According to DFT (PBE), Hf on the Zr site (site 1 of 2) in GeO<sub>8</sub>SiZr<sub>2</sub> (space group #82) (1 out of 8) has a lattice constant a of 4.845 Å, a lattice constant c of 10.63 Å, a mean dopant–neighbour distance over the 8 closest atoms of 2.220 Å and a relative change in mean atomic volume of -0.087 %. At the HSE06@PBE level, CuAu-type GaInP<sub>2</sub> shows a calculated band gap of 1.74 eV. When Ga0.5In0.5P (alloy, F-43m) is measured, the band gap is 1.98 eV.